compound & space group & functional & calculated band gap E$_{g}$ [eV] \\
\hline
Ag1 Al2 Cu1 Ni4 & R-3m & DFT-r2SCAN & 0.0 \\